| formula | space group | method | result |
|---|---|---|---|
| Sc₂SbTe | #166 | r²SCAN+rVV10 | elastic constant (C11) 123 GPa; elastic constant (C12) 37.1 GPa; elastic constant (C13) 50.4 GPa; elastic constant (C33) 106 GPa; elastic constant (C44) 57.2 GPa; elastic constant (C14) 20.2 GPa |
| Ca₅PbBr₁₂ | #12 | r²SCAN+rVV10 | electrons per atom (filled shells, Pb 6s) 2.0; band centre from the valence band top (filled shells, Pb 6s) -6.21 eV; electrons per atom (filled shells, Pb 6p) 1.4; electrons per atom (filled shells, Br 4p) 5.7; band centre from the valence band top (filled shells, Br 4p) -1.61 eV |